First-principles data

SevenNet-0 (machine-learned potential) predicts that orthorhombic AuCu2GeTe4 (Ama2) has an enthalpy of formation of -0.14 eV atom⁻¹. r2SCAN meta-GGA predicts that tetragonal Sc2Rh4Cu2B (I4/mmm) has an enthalpy of formation of -0.74 eV atom⁻¹. PET-OMat-S (machine-learned potential) predicts that monoclinic LaFeIrSi2 (C2) has an enthalpy of formation of -0.85 eV atom⁻¹. MACE-MPA-0 (machine-learned potential) predicts that hexagonal MnAl6Si2 (P-62m) has an enthalpy of formation of -0.06 eV atom⁻¹. HSE06 hybrid DFT gives tetragonal Cd4MnPd5 (P4/mmm) (remark: not the ground state) an enthalpy of formation of -0.60 eV atom⁻¹. DFT-LDA gives TiCo2B4 (Immm) (remark: doubtful: it includes the strain energy of another functional's geometry) an enthalpy of formation of -0.72 eV atom⁻¹. r2SCAN meta-GGA gives Mg2BiI (P4/mmm) an enthalpy of formation of -0.51 eV atom⁻¹. r2SCAN meta-GGA gives RuPt6Ag3 (P3m1) an enthalpy of formation of 0.03 eV atom⁻¹. DFT-LDA gives tetragonal Li2CdSiTe4 (I-42m) (remark: doubtful: it includes the strain energy of another functional's geometry) an enthalpy of formation of -0.47 eV atom⁻¹. DFT (PBEsol) gives Hf5CrCo4 (P4/mmm) an enthalpy of formation of -0.28 eV atom⁻¹. LAK predicts that tetragonal Ru2NiSnSi2 (P4/mmm) (remark: doubtful: it includes the strain energy of another functional's geometry) has an enthalpy of formation of -0.23 eV atom⁻¹. PET-OMat-S (machine-learned potential) predicts that orthorhombic ordered MgS0.25Se0.5Te0.25 (Aem2) has an enthalpy of formation of -1.18 eV atom⁻¹.